DFT results

formula & symmetry & method & result \\
\hline
CH$_4$FrN$_3$ & Pnma & r2SCAN+rVV10 & field gradient Vzz (Fr) 2.71 ×10²¹ V/m²; field gradient's asymmetry (Fr) 0.72; field gradient Vzz (C) 2.92 ×10²¹ V/m²; field gradient's asymmetry (C) 0.55 \\
Ra2PuAmO6 & Fm-3m & r2SCAN & distance to the next valence band of its spin 0.00 eV \\
Li$_2$BaMg$_2$Ge$_2$ & R-3m & r2SCAN & elastic constant (C11) 94.0 GPa; elastic constant (C12) 17.4 GPa; elastic constant (C13) 11.4 GPa; elastic constant (C33) 95.8 GPa; elastic constant (C44) 26.0 GPa; elastic constant (C14) 4.5 GPa \\
C$_7$H$_9$NO & Pc & HSE06 & theoretical least direct gap 4.78 eV; theoretical band gap with spin-orbit coupling 4.68 eV \\
BaAu$_8$Zn$_4$ & I4/mmm & r2SCAN & unscreened plasma energy of free electrons 5.38 eV; least unscreened plasma energy over polarisations 4.93 eV; plasmonic quality −ε1/ε2 at 633 nm 1.2; sunlight absorbed by an opaque piece 24 %; daylight through a 10 nm film 29 %; width of hyperbolic range 0.00 eV \\
Ni12Pt3Al & P4/mmm & r2SCAN & formation energy -0.2 eV/atom \\
TaCo$_2$Pd & P4/mmm & r2SCAN & interband ε2 (0.5 eV) 14; interband ε2 (0.75 eV) 18; interband ε2 (1 eV) 20; interband ε2 (1.25 eV) 27; interband ε2 (1.5 eV) 34; interband ε2 (2 eV) 55 \\
Hf$_2$GaAl$_6$ & C2/m & r2SCAN & interband ε2 (3 eV) 22; interband ε2 (5 eV) 8.8 \\
PdAu$_4$ & C2/m & r2SCAN & nearest neighbours (Au–Au) 2.82 Å; nearest neighbours (Pd–Au) 2.82 Å \\
NdAuAs2 & Pnma & r2SCAN & plasma frequency 2.29 eV; rms Fermi velocity 6.29 ×10⁵ m/s; resistivity times mean free path 62.5 ×10⁻¹⁶ Ω m²; lowest plasma frequency 1.03 eV; highest plasma frequency 3.22 eV; resistivity times mean free path along best axis 34.3 ×10⁻¹⁶ Ω m² \\
Rb$_2$PuO$_4$ & I4/mmm & r2SCAN & distance to the next valence band of its spin 0.81 eV \\
CsOsTeO$_6$ & Imma & r2SCAN shifted to the HSE06 gap & refractive index at long wavelengths 2.34; electronic permittivity 5.50; refractive index at 589 nm 2.93; birefringence at long wavelengths 0.570; birefringence at 589 nm 1.750; onset of direct absorption at 1 per μm 1.91 eV \\
MgCu2Ga & Fm-3m & r2SCAN & volume 14 Å³/atom \\
iron(II,III) sulfide & P-1 & r2SCAN & resistivity times mean free path along worst axis 136 ×10⁻¹⁶ Ω m²; spin polarisation of current 29 % \\
NaTlSrF$_6$ & P-31c & r2SCAN shifted to the HSE06 gap & onset of direct absorption at 1 per μm 6.15 eV; theoretical onset above band gap 0.38 eV; onset of direct absorption at 10 per μm 6.50 eV; direct absorption at 589 nm 0.00 per μm; efficiency of an ideal solar cell 0.5 μm thick by direct absorption 0.0 % \\
BaCdIn2Cl6 & R-3 & r2SCAN+rVV10 & electron mass (in the ab plane) 0.90 m_e; electron mass (along c) 0.62 m_e \\
Rb$_2$AgF$_4$ & I4/mmm & r2SCAN & formation energy -2.3 eV/atom \\
Ca$_2$MgMnSe$_4$ & P2/m & r2SCAN & mean electron effective mass 0.80 m_e \\
La$_3$Ir$_4$Sn$_4$ & I-43m & r2SCAN & reflectance (450 nm) 49 %; reflectance (550 nm) 50 %; reflectance (633 nm) 54 %; reflectance (650 nm) 54 % \\
TiPd$_4$In$_3$ & P4/mmm & r2SCAN & shear modulus 38.2 GPa; Young's modulus 105 GPa; Poisson ratio 0.38; density 10 g/cm³; hydrostatic bulk modulus 141 GPa; universal anisotropy index 2.3 \\
VCo$_2$Cu & Fm-3m & r2SCAN & absorption of a small sphere in water (400 to 700 nm) 7.7 μm²/μm³; absorption of a small sphere in water (700 to 1350 nm) 3.4 μm²/μm³ \\
TaAuAl & P4/nmm & r2SCAN & mean interband ε2 from 800 to 2500 nm 26 \\
AgMnCrS4 & Imma & r2SCAN & electrons per atom (filled shells, Ag 4d) 9.7; band centre from the Fermi level (filled shells, Ag 4d) -3.88 eV; electrons per atom (filled shells, Mn 3d) 5.2; band centre from the Fermi level (filled shells, Mn 3d) -3.80 eV; electrons per atom (filled shells, Cr 3d) 4.7; band centre from the Fermi level (filled shells, Cr 3d) -2.43 eV \\
ScHfSb & I4/mmm & r2SCAN & mean Bader basin volume (Sc) 13.0 Å³; mean Bader basin volume (Hf) 19.6 Å³; mean Bader basin volume (Sb) 35.5 Å³ \\
Y$_5$RuAu$_4$ & P4/mmm & r2SCAN & states at Fermi level with spin-orbit coupling 0.55 per eV per atom \\
Hf4MnPd3 & P4/mmm & r2SCAN & nearest neighbours (Hf–Mn) 2.73 Å; nearest neighbours (Hf–Pd) 2.86 Å \\
La$_2$Au$_4$Zn$_3$Ge & P-4m2 & r2SCAN & nearest neighbours (Au–Zn) 2.52 Å; nearest neighbours (Au–Ge) 2.61 Å; nearest neighbours (La–Zn) 3.39 Å \\
Tl3FeCl5 & I422 & r2SCAN+U+rVV10 & sizes of spin moments (with spin-orbit coupling, Fe) 3.48 μB \\
VRh$_6$Zn & P4/mmm & r2SCAN & electrons per atom (filled shells, V 3d) 3.7; band centre from the Fermi level (filled shells, V 3d) -2.40 eV; electrons per atom (filled shells, Rh 4d) 8.3; band centre from the Fermi level (filled shells, Rh 4d) -2.87 eV; electrons per atom (filled shells, Zn 3d) 10; band centre from the Fermi level (filled shells, Zn 3d) -7.06 eV \\
Cu$_2$AuF$_8$ & P-1 & r2SCAN+rVV10 & theoretical band gap 0.0 eV \\
RaN$_2$ & C2/c & r2SCAN & theoretical band gap with spin-orbit coupling 0.00 eV \\
BaGe$_7$N$_{10}$ & Pc & r2SCAN & hole mass (at 3° from the normal to the bc plane) 2.2 m_e; hole mass (along b) 3.4 m_e; hole mass (at 3° from c) 12 m_e \\